{"formula": "PbCuF4", "sg": "C2/m", "xc": "DFT (r2SCAN)", "net moment [μB per atom]": 0.17}
{"formula": "CrSbSe", "sg": "P213", "xc": "DFT (r2SCAN)", "net moment [μB per atom]": 1.00}
{"formula": "(110)-oriented RhNi4 surface", "sg": "I4/m", "case": "4.0-Å-thick slab", "xc": "PBEsol+SOC", "net moment [μB per atom]": 0.75}
{"formula": "(110)-oriented Hf2MnRh surface", "sg": "Fm-3m", "case": "9.0-Å-thick slab", "xc": "DFT (r2SCAN)", "net moment [μB per atom]": 0.36}